At the TASK level, a LiBaBi(100) slab [No. 129] (14.9 Å film) shows an ionization potential (IP) of 2.5 eV.
According to HSEsol, a NaCaClBr₂(100) slab [No. 63] (4.1 Å film) has an ionization potential (IP) of 7.6 eV.
According to HSE06, the (100) surface of CsPb2Cl5 [Immm] (4.3 Å film) has an ionization potential (IP) of 6.8 eV.
At the HSE06 level, the (100) surface of Be2SnSiP4 [I-4] (10.5 Å film) shows an ionization potential (IP) of 5.2 eV.